First-principles data

a free-standing (101) film of 8 cation layers cut from polar orthorhombic (Pca21) Hf0.5Zr0.5O2, polar axis c, Hf and Zr in alternate planes, with 3 × (O added as a peroxide) on each face per 37 Å² cell
functional: r2SCAN on r2SCAN+rVV10 geometries
remark: not checked against measurements; includes the effect of the field from its faces' net charge; the bare film is only metastable
energy change on O2 uptake by the bare film to form peroxide, per oxygen atom added (negative if favored): 0.287 eV

free-standing ZrO2 slab (parent phase: tetragonal P42/nmc, orientation: (001), cation layers: 6), indexed on a 3.6 × 3.6 × 5.2 Å cell, with 2 HF taken up on each face per 26 Å² cell
functional: HSE06 on r2SCAN+rVV10 geometries
remark: not checked against measurements; the bare film is only metastable; it may have no barrier to the lower form; only metastable
average adsorption energy E_ads per HF molecule, referenced to the clean slab (negative if favourable): -1.399 eV

freestanding HfO2 membrane with (100) faces and 6 cation layers, derived from the polar oIII polymorph (Pca2_1), polar axis c, with 1 HF taken up on each face per 25 Å² cell
functional: r2SCAN on r2SCAN+rVV10 geometries
remark: not checked against measurements; the bare film is only metastable
average adsorption energy E_ads per HF molecule, referenced to the clean slab (negative if favourable): -2.488 eV